Computed values

a-SiO2 (4.1 OH/nm²), band of the antisymmetric C-H stretch of CH2 bonded to C and N (mixed with the antisymmetric C-H stretch of CH3 bonded to N; one mode per cell) at the reacting site after the step (O)2Hf(NEtMe)2* + H2O → (O)2Hf(NEtMe)(OH)* + HNEtMe (earlier: Hf(NEtMe)4 binds at O-H and loses NEtMe as HNEtMe, then the grafted group loses NEtMe as HNEtMe to another O-H), 1.5 nm² cell by PBEsol (remark: not checked against measurements; one small patch, and a learned potential made the glass; the product may have lower forms) → IR intensity per cell with the field normal to the surface 0.4 km/mol
Si0.5Ge0.5(100)-(2×1), with one H on each dimer atom, band of the antisymmetric Si-C stretch of CH3 bonded to Si (mixed with the rock of CH3 bonded to Si; 2 modes per cell) at the reacting site after the step Si-H* + SiMe3(NMe2) → Si-SiMe3* + HNMe2, 1.2 nm² cell by PBEsol (remark: not checked against measurements; one random arrangement of the alloy; the product may have lower forms; rough, from few k-points) → integrated IR absorption intensity per cell, summed over both in-plane polarisations 17 km/mol
NH2/NH-terminated β-Si3N4(0001) (6.0 NH2 nm⁻², 6.0 NH nm⁻²), band of the twist of CH2 bonded to C and Si (mixed with the rock of CH3 bonded to C; the lower in wavenumber of 2 such; one mode per cell) at the reacting site after the step N-H* + Si(nPr)Cl3 → N-Si(nPr)Cl2* + HCl, 1.5 nm² cell by r2SCAN+rVV10 (remark: not checked against measurements; the product may have lower forms) → IR intensity per cell with the field normal to the surface 5.1 km/mol
a-HfO2 (6.7 OH/nm²), band of the bend of OH bonded to two Hf (the 5th highest in wavenumber of 6 such; one mode per cell), 1.2 nm² cell by PBEsol (remark: not checked against measurements; one small patch, and a learned potential made the glass) → IR intensity per cell with the field normal to the surface 62 km/mol
bare (-111) surface of monoclinic ZrO2, band of the Hf-Cl stretch of Cl bonded to Hf (one mode per cell) at the reacting site after the step HfCl4 → HfCl3* + Cl*, 1.3 nm² cell by rev-vdW-DF2 (remark: not checked against measurements; the product may have lower forms; less sure, as it couples to atoms that were held) → IR intensity per cell with the field normal to the surface 23 km/mol
hydrogen-terminated silicon (111) with one hydrogen atom on every surface atom, band of the rock of CH3 bonded to Si (the higher in wavenumber of 2 such; 3 modes per cell) at the reacting site after the step Si-H* + SiMe3(NMe2) → Si-SiMe3* + HNMe2, 1.2 nm² cell by PBEsol (remark: not checked against measurements; the product may have lower forms; rough, from few k-points) → integrated IR absorption intensity per cell, summed over both in-plane polarisations 170 km/mol
a-InGaZnO4 (6.9 OH/nm²), band of the umbrella of CH3 bonded to C (mixed with the wag of CH2 bonded to C and N; 2 modes per cell) at the reacting site before the step O-H* + O-SiH2(NEt2)* → (O)2SiH2* + HNEt2 (earlier: SiH2(NEt2)2 binds at O-H and loses NEt2 as HNEt2), 1.2 nm² cell by rev-vdW-DF2 (remark: not checked against measurements; one small patch, and a learned potential made the glass) → IR intensity per cell with the field normal to the surface 1.9 km/mol
Ru(0001) with no preadsorbed species, band of the up-and-down vibration of H bonded to three Ru (the lower in wavenumber of 2 such; one mode per cell) at the reacting site after the step SiH2* → SiH* + H* (earlier: SiH4 dissociates at its bond to H, then the fragment gives H to the face), 1.0 nm² cell by r2SCAN+rVV10 (remark: not checked against measurements; one H had left the Si atom beforehand, which the equation doesn't show; the product may have lower forms) → IR intensity per cell with the field normal to the surface 0.1 km/mol